With r2SCAN, we obtain for elemental silver (-2% (001) biaxial strain) a near-Fermi-level density of states (DOS, window half-width ≈ 0.2 eV) of 0.255 states/eV per atom, an average Fermi velocity of 14.75 10⁵ m/s, an intraband plasma frequency ωp (isotropic average) of 9.404 eV, an in-plane Drude plasma frequency of 9.399 eV, a c-axis unscreened plasma energy of 9.415 eV and a bulk resistivity × MFP, directional mean of 8.425 10⁻¹⁶ Ω m². In experiments on unstrained Ag (Fm-3m), the plasma energy is 9 eV, the plasma energy is 9.1 eV (300 K, infrared Drude fit) and the plasma energy is 8.81 eV.